Compound	Case	Method	Remark	log10 of the rate constant in s⁻¹ from the adsorbed state at 100 °C	log10 of the rate constant in s⁻¹ from the adsorbed state at 200 °C	log10 of the rate constant in s⁻¹ from the adsorbed state at 300 °C	log10 of the rate constant in s⁻¹ from the adsorbed state at 400 °C
SiO2(101) surface (α-cristobalite) bearing 4.9 OH/nm² as single silanols	reaction O-Co(iPr-amd)* + H2O + H2O → O-Co(OH)* + HiPr-amd + H2O (co-reactant's ligand exchange; following O-H* + Co(iPr-amd)2 → O-Co(iPr-amd)* + HiPr-amd; the grafted Co is bonded to one O and one OH of the surface; iPr-amd = N,N'-diisopropylacetamidinato), slab model with a 1.63 nm² lateral cell	transition-state theory on r2SCAN+rVV10	this method missed its lab check on barriers; the products lie above the transition state; the reference surface isn't in its lowest form; the reference surface relaxed to a lower form	11.0	11.2	11.3	11.4